First-principles data

| Formula | Space group | System | Functional | Remark | Isotropic hyperfine parameter a(⁶⁹Ga) [MHz] | ⁶⁹Ga anisotropic hyperfine parameter b (A∥ = a + 2b) [MHz] |
|---|---|---|---|---|---|---|
| wurtzite GaN | P63mc | B on Ga's site next to Mn on Ga's site, charge -1, spin 5/2, about C1 symmetry, nucleus: Ga with 4 N at 1.91 to 1.96 Å, 3.2 Å from the atom with the most spin | DD-PBE0 on HSE06 geometries | the isotropic part lacks core polarization | 8.51 | 0.61 |